Computed values

* PtPdSi2 in Pmn21: PBE lattice constant a 3.561 Å, lattice constant b 5.640 Å, lattice constant c 6.080 Å, density 9.727 g/cm³, mean distance to the nearest neighbour 2.450 Å, shortest distance between two atoms 2.441 Å
* K4Ag2NbVS8 in F222: r²SCAN formation energy -1.16 eV/atom